Calculated properties

Task: estimate the r2SCAN meta-GGA result for NiAs-type BaO (P63/mmc) (temperature: 1000, phases: crystal).
Answer: volume of the crystal at 1000 K, by ab initio dynamics 21.72 Å³ per atom

Q: What does r2SCAN meta-GGA give for AlVO4 (I-43d) (temperature: 1000, phases: crystal)?
A: The volume of the crystal at 1000 K, by ab initio dynamics is 17.33 Å³ per atom.